Simulation summary

crystal  symmetry  theory  result  measured
Hg₄TeI₂  Fmm2  rev-vdW-DF2  crystal density 8.13 g/cm³  -
Be₃As₂ (beryllium arsenide)  Ia-3  r²SCAN  cell volume per atom 14.9 Å³/atom  -
BaPb₂Cl₆  P-6  r2SCAN+rVV10  formation energy from the elements -1.97 eV atom⁻¹  -
In₂ZrF₆  P4₂/m  GGA-PBE  cell volume per atom 28.9 Å³/atom  -
half-Heusler LiMgP  -  HSE06  calculated Eg^dir 3.31 eV; crystal density 1.93 g/cm³; decomposition energy ΔEd (compound minus competing phases) -87 meV per atom  -
Sn₂SbSe₂I₃  Cmc2₁  HSE06  calculated electronic band gap 1.39 eV  Sn2SbSe2I3 (phase not stated): band gap 1.22 eV
Al(CO3)F  P-62c  an optimally tuned hybrid (PBE-based)  calculated difference between the minimum direct gap and the fundamental gap with the optimally tuned hybrid functional 0.32 eV; tuned fraction of short-range exact exchange 41.7 %; Wannier spread Ω of the orbital used for tuning 2.06 Å²  -
Cs2CoMn2S4  C222  r²SCAN  cell volume per atom 25.9 Å³/atom  -
Hg₂SiTe₄  I-4  HSE06  calculated Eg^dir 1.26 eV  -
Ni₂TeO₆  P312  r²SCAN  calculated electronic band gap 1.17 eV  -
LiMoN2F4  I-4  r²SCAN  net magnetization 0.00 μB per atom  -
BaWO₄ (barium tungsten oxide)  I4₁/amd  r²SCAN  modulus of elasticity in shear 13.7 GPa; Young's modulus 38 GPa  -